Be₃HgS₂Se₂ in No. 35 by r2SCAN-L (remark: doubtful) → orientationally averaged effective hole mass (harmonic average) 0.475 m_0
Cd₄STe₃ in No. 25 by MS0 → orientationally averaged effective hole mass (harmonic average) 0.202 m_0
Mn₅Cd₂Te₇ in No. 160 by r²SCAN (remark: not the ground state) → orientationally averaged effective hole mass (harmonic average) 0.243 m_0, highest spin moment of any atom 4.645 Bohr magnetons
SnMgN₂ in No. 122 by r²SCAN (remark: doubtful: two programs disagree under PBEsol) → orientationally averaged effective hole mass (harmonic average) 0.429 m_0
Be2SeTe in I-42d by r2SCAN+D3(BJ) → orientationally averaged effective hole mass (harmonic average) 0.420 m_0
Ca₄Sr₂GeO₈ in No. 139 by r2SCAN+D3(BJ)-ATM → orientationally averaged effective hole mass (harmonic average) 1.133 m_0
AlMg₂NaS₄ in No. 121 by r²SCAN (remark: doubtful) → orientationally averaged effective hole mass (harmonic average) 1.899 m_0
Zn₂Cd₂MgTe₅ in No. 160 by r²SCAN → orientationally averaged effective hole mass (harmonic average) 0.299 m_0
Ga₃AgP₂Se₂ in No. 115 by GGA-PBEsol → orientationally averaged effective hole mass (harmonic average) 0.186 m_0, isotropic shear modulus μ (Hill approximation) 30.27 GPa, VRH-averaged elastic modulus E 79.54 GPa, elastic stiffness c11 123.3 GPa, elastic stiffness c12 31.07 GPa
Cs2MgGeCl6 in Fm-3m by r²SCAN → orientationally averaged effective hole mass (harmonic average) 1.385 m_0
Bi₂Mg₂NaK in No. 99 by r²SCAN → orientationally averaged effective hole mass (harmonic average) 0.190 m_0
Sc₃Ba₃Ge₂SbO₁₄ in No. 150 by r²SCAN → orientationally averaged effective hole mass (harmonic average) 4.296 m_0
Sr₂BaAs₂ in No. 164 by mTASK (remark: doubtful) → orientationally averaged effective hole mass (harmonic average) 1.532 m_0
Na₂K₂SSe in No. 99 by r²SCAN (remark: doubtful) → orientationally averaged effective hole mass (harmonic average) 1.525 m_0
Y2Ga3N5 in Imm2 by r²SCAN → orientationally averaged effective hole mass (harmonic average) 0.862 m_0, isotropic shear modulus μ (Hill approximation) 76.66 GPa, VRH-averaged elastic modulus E 195.9 GPa, νH 0.278, speed of sound (longitudinal, polycrystalline) 6.486 km s⁻¹
MgSr₅Se₆ in No. 12 by MVS → orientationally averaged effective hole mass (harmonic average) 0.495 m_0
Mg₆SSe₅ in No. 12 by r²SCAN → orientationally averaged effective hole mass (harmonic average) 0.425 m_0
ThNa₂Cl₆ in No. 162 by vdW-DF2 → orientationally averaged effective hole mass (harmonic average) 1.611 m_0, isotropic shear modulus μ (Hill approximation) 6.78 GPa, VRH-averaged elastic modulus E 17.52 GPa, elastic stiffness c11 31.49 GPa, elastic stiffness c12 10.97 GPa, elastic stiffness c13 6.66 GPa
Li₂CsP in No. 166 by rMGGAC → orientationally averaged effective hole mass (harmonic average) 0.563 m_0
CdRb₂FCl₃ in No. 71 by r²SCAN (remark: doubtful) → orientationally averaged effective hole mass (harmonic average) 1.239 m_0
FeInLa₂O₆ in No. 148 by DFT-LDA (remark: not the ground state; doubtful) → orientationally averaged effective hole mass (harmonic average) 1.040 m_0
Na2HfWO6 in R-3 by HISS+SOC (remark: doubtful) → orientationally averaged effective hole mass (harmonic average) 3.908 m_0
PtSn₂HfS₈ in No. 12 by GLLB-SC (remark: doubtful) → orientationally averaged effective hole mass (harmonic average) 1.084 m_0
GaAlAg₂S₂Te₂ in No. 1 by rev-vdW-DF2 → orientationally averaged effective hole mass (harmonic average) 0.265 m_0
Sb₂O₂S in No. 11 by rVV10 → orientationally averaged effective hole mass (harmonic average) 3.812 m_0
AlIn₅P₃As₃ in No. 156 by TASK → orientationally averaged effective hole mass (harmonic average) 0.207 m_0
PbNa₂K₂O₄ in No. 12 by TASK (remark: doubtful) → orientationally averaged effective hole mass (harmonic average) 3.862 m_0
Pb₃GeO₈ in No. 148 by HISS+SOC (remark: doubtful) → orientationally averaged effective hole mass (harmonic average) 1.345 m_0
Cu₄Ca₂SeS₃ in No. 8 by r2SCAN-L → orientationally averaged effective hole mass (harmonic average) 0.476 m_0
Mg2SnGeS6 in R3 by MS2 → orientationally averaged effective hole mass (harmonic average) 0.780 m_0
Bi3O4Br in P4/mmm by PBEsol+D3 → orientationally averaged effective hole mass (harmonic average) 2.401 m_0, isotropic shear modulus μ (Hill approximation) 36.04 GPa, VRH-averaged elastic modulus E 92.95 GPa, elastic stiffness c11 147.0 GPa, elastic stiffness c12 86.11 GPa
TaNa₃Se₄ in No. 121 by DFT-LDA → orientationally averaged effective hole mass (harmonic average) 3.217 m_0